amorphous InGaZnO₄ with 6.9 OH/nm², band of the In-O stretch of OH bonded to Hf and In (one mode per cell) at the reacting site after the step O-HfCl3* + H2O → O-HfCl2(OH)* + HCl (earlier: HfCl4 binds at O-H and loses Cl as HCl), cell area 1.2 nm² / r²SCAN+rVV10 (remark: not checked against measurements; one small patch, and a learned potential made the glass; other bonds also changed, which the equation doesn't show; the product may have lower forms) / IR intensity per cell from the dynamic dipole normal to the surface 11 km/mol
hydroxylated (101) face of α-cristobalite SiO₂ with 4.9 OH nm⁻² present as single silanols, band of the Si-O stretch of OH bonded to Si (mixed with the bend of OH bonded to Si; motion of the slab's own bonds; 5 modes per cell) at the reacting site before the step Y-O-H* + HfCl4 → Y-O-HfCl3* + HCl (earlier: YCp3 binds at O-H and loses Cp as CpH, then H2O replaces the grafted group's Cp with OH, releasing CpH (twice)), cell area 1.6 nm² / PBEsol (remark: not checked against measurements; one OH had gained or lost an atom beforehand, which the equation doesn't show; rough, from few k-points) / integrated IR absorption intensity per cell, summed over both in-plane polarisations 740 km/mol
bare Mo(110), band of the umbrella of CH3 bonded to Al and Mo (one mode per cell) at the reacting site after the step AlHMe2 → AlMe2* + H*, 1.1 nm² cell / rev-vdW-DF2 (remark: not checked against measurements; the product may have lower forms) / IR intensity per cell from the dynamic dipole normal to the surface 0.0 km/mol
hydroxylated α-Al₂O₃(0001) with a bridging OH density of 15.3 nm⁻², band of the O-H stretch of hydrogen-bonded OH bonded to two Al (the 3rd highest in wavenumber of 4 such; one mode per cell) at the reacting site after the step O-H* + (O)2HfCl2* → (O)3HfCl* + HCl (earlier: HfCl4 binds at O-H and loses Cl as HCl, then the grafted group loses Cl as HCl to another O-H), cell area 1.4 nm² / PBEsol (remark: not checked against measurements; the product may have lower forms) / IR intensity per cell from the dynamic dipole normal to the surface 0.8 km/mol
β-Si3N4(0001) with 6.0 NH2 and 6.0 NH per nm², band of the antisymmetric N-H stretch of weakly hydrogen-bonded NH2 bonded to Si (6 modes per cell) at the reacting site before the step N-H* + HfBr4 → N-HfBr3* + HBr, 1.5 nm² cell / rev-vdW-DF2 (remark: not checked against measurements) / IR intensity per cell from the dynamic dipole normal to the surface 22 km/mol
Si(100)-(2×1), with one H on each dimer atom, band of the Si-H stretch of SiH bonded to three Si (5 modes per cell) at the reacting site before the step Si-H* + MoOCl4 → Si-MoOCl3* + HCl, 1.2 nm² cell / rev-vdW-DF2 (remark: not checked against measurements) / IR intensity per cell from the dynamic dipole normal to the surface 86 km/mol
bare monoclinic HfO₂ (-111) slab, band of the symmetric C-H stretch of CH3 bonded to N (the lower in wavenumber of 2 such; 2 modes per cell) at the reacting site after the step SiMe2(NMe2)2 → SiMe2(NMe2)* + NMe2*, cell area 1.3 nm² / PBEsol (remark: not checked against measurements; the product may have lower forms) / IR intensity per cell from the dynamic dipole normal to the surface 53 km/mol
bare Ru(0001), band of the antisymmetric Ru-O stretch of O bonded to C and three Ru (mixed with the skeletal bend at Ru bonded to O and 9 Ru; 2 modes per cell) at the reacting site before the step OMe* → H2C=O* + H* (earlier: OMe is adsorbed alone), 1.0 nm² cell / r²SCAN+rVV10 (remark: not checked against measurements) / IR intensity per cell from the dynamic dipole normal to the surface 0.0 km/mol
clean Rh(111), band of the C-O stretch of CO bonded to Ni and Rh (2 modes per cell) at the reacting site after the step Ni(CO)4 → Ni(CO)3* + CO*, cell area 1.0 nm² / rev-vdW-DF2 (remark: not checked against measurements; the product may have lower forms) / IR intensity per cell from the dynamic dipole normal to the surface 86 km/mol
Ge(001)-(2×1):H surface (termination intact outside the sites involved), band of the scissor of BH2 bonded to two Ge (one mode per cell) at the reacting site after the step B2H6(g) → BH3* + BH3(g) (at the two atoms of one dimer (bare Ge and bare Ge)), cell area 2.6 nm² / rev-vdW-DF2 (remark: not checked against measurements; the product may have lower forms) / IR intensity per cell from the dynamic dipole normal to the surface 27 km/mol